Task: estimate the HSE06 (partly with r2SCAN force constants) + T-matrix result for a F interstitial defect (F$_\text{i}$) in 4H-SiC (4H structure, net charge +1) (remark: not checked against measurements; the defect's scattering is probably a little low; a charged defect's resonance can depend on the cell's size; rough, as an atom is too loosely held to be harmonic).
Answer: f$_{res}$,min from the phonon scattering phase shifts, sharp or broad resonance 1.7 THz